| Compound | Space group | Theory | Calculated E_g (direct) [eV] |
|---|---|---|---|
| hexagonal ZnMoN2 | P63mc, #186 | HSE06 hybrid DFT | 2.044 |
| monoclinic GaI2 | C2, #5 | r2SCAN meta-GGA | 2.795 |